Calculated properties

compound	space group	system	theory	remark	result
m-HfO₂	-	Hf-site Ca adjacent to Hf-site Zr, charge -2	r2SCAN	such values missed their lab check	ΔEB(O 1s) w.r.t. perfect bulk (initial-state approx., 1 atom, 0.7 Å from defect center) -0.95 eV; ΔEB(O 1s) w.r.t. perfect bulk (initial-state approx., 1 atom, 2.4 Å from defect center) -0.85 eV; initial-state O 1s ΔBE referenced to the defect-free host (1 atom, distance to defect center 2.5 Å, algebraic minimum over 2 nonequivalent sites at that distance) -0.94 eV; initial-state O 1s core-level binding energy shift relative to the pristine crystal for an atom 2.5 Å from the defect center (higher value of 2 inequivalent site types at that distance) -0.37 eV; ΔEB(O 1s) w.r.t. perfect bulk (initial-state approx., 1 atom, 2.9 Å from defect center) -0.31 eV; initial-state chemical shift of the oxygen 1s binding energy, referenced to the perfect host, for the atom with the 3rd highest value among 3 distinct kinds located 3.0 Å from the centre of the defect -0.80 eV
2×1-reconstructed (100) face of silicon with one hydrogen atom chemisorbed on every dimer atom	-	band of the C-O stretch of O bonded to C and Ir (mixed with the antisymmetric deformation of CH3 bonded to C; C-C stretch of CH bonded to two C; the lower in wavenumber of 2 such; one mode per cell) at the reacting site after the step Si-H* + Ir(acac)3 → Si-Ir(acac)2* + Hacac, 1.2 nm² cell	r2SCAN+rVV10	the product may have lower forms	bond length averaged over the stretching bonds 1.281 Å; Cartesian force constant of the bonded pair projected onto the bond axis 40.3 eV/Å²; contribution of the assigned motion to the band 47 %
α-quartz SiO₂	-	O-site S adjacent to Si-site Zr, net spin 1 μB at charge +3 and 0 μB at charge +2, in a metastable form at charge +2	HSE06	it has rearranged away from the named sites; an unsure charge correction; such values missed their lab check	lattice relaxation energy in charge state +3, starting from the relaxed structure of charge state +2 1.88 eV; lattice relaxation energy in charge state +2, starting from the relaxed structure of charge state +3 1.47 eV
gaseous PH3	-	-	ωB97X-D3(BJ)	-	μ 0.72 D
reduction half-reaction [GeF₂(OH)₂(H₂O)₂] + 2 H⁺ + 2 e⁻ ⇌ [GeF₂(H₂O)] + 3 H₂O in aqueous solution	-	-	DLPNO-CCSD(T)/CBS//B3LYP-D4 plus ωB97M-V/SMD solvation with no outer waters	the same calculation in ωB97M-V/SMD missed its lab check; the method's mean absolute error on like measurements is 0.29 V	standard redox potential (vs. SHE) 0.18 V
InP (indium phosphide)	-	P-site O adjacent to H at an interstitial site, charge +1, spin 1/2, about C3v symmetry, nucleus: In with 1 H at 2.42 Å and 3 P at 2.54 Å, 2.42 Å from the atom with the most spin	DD-PBE0 on HSE06 geometries	this charge is never the stable one	site spin magnetisation (Voronoi-cell integration) 0.215 electrons
IrO₂ (iridium oxide)	P4₂/mnm, tetragonal	migration of the Ge interstitial	r2SCAN	not checked against measurements	migration energy along [001] 0.94 eV; Em (3D), upper bound 1.72 eV; dissolution energy of Ge at the rate-limiting saddle point (reference: bulk germanium) 4.20 eV
amorphous mixed oxide of indium, gallium and zinc in the atomic proportions 2:1:2	-	Zn atom (neighbours O at 1.90, 1.96 and 1.97 Å; H at 1.70 Å; nearest metal Zn at 2.66 Å; 1.7 Å from the defect) at an O vacancy with one H 2.3 Å away (charge -1; as H on metal; the missing O was bonded to 2 In and 1 Zn; the metals nearest to the vacant site are In at 1.6 Å, In at 1.8 Å, Zn at 2.3 Å, Zn at 2.8 Å and Zn at 3.3 Å)	LAK on r2SCAN geometries	such values missed their lab check; a learned potential made the glass; metals trap two of the electrons, and in HSE06 such forms are almost never as stable as charge +1	⁶⁷Zn quadrupole coupling constant (C_Q) -7.6 MHz; electric field gradient asymmetry parameter 0.88